With PET-MAD-S 1.6 (machine-learned potential), we obtain for Mg2Zn2S2SeTe [Pm] (1 + 1 superlattice) an incompressibility of 55 GPa. Calculations on an atomically thin sheet of Mo1 Se1 Te1 (bilayer, 0° twist, Te atop Se) with PBE+D3(BJ) (remark: doubtful) yield an ionization potential (IP) of 5.47 eV. Calculations on an atomically thin sheet of cadmium chloride (two monolayers stacked with a 180° twist, chlorine above chlorine) with LDA (VWN) yield a calculated energy band gap of 3.57 eV. Calculations on an atomically thin sheet of Au1 In1 Se2 (bilayer, 180° twist, Au on top of In) with PBE+D3 yield an electronic density of states near the Fermi level (within about 0.2 eV) of 0.134 states/eV per atom.